Calculated properties

Formula  System  Theory  Remark  Result
clean Si(001)-2×1  band of the wag of SbH2 bonded to Si (one mode per cell) at the reacting site after the step SbH3(g) → SbH2* + H* (at the two atoms of one dimer (bare Si and bare Si)), 2.4 nm² cell  DFT-PBEsol  not checked against measurements; the product may have lower forms  surface-normal component of the infrared intensity per cell 6.1 km/mol
AlN(10-10) with all Al on-top sites singly occupied by NH2 and all N on-top sites by H  band of the wag of NH2 bonded to Al (one mode per cell) at the reacting site after the step N-H* + HfCl4 → N-HfCl3* + HCl, 0.9 nm² cell  DFT-PBEsol  not checked against measurements; the product may have lower forms; less sure, as it couples to atoms that were held; rough, from few k-points  in-plane IR intensity per cell (x + y) 220 km/mol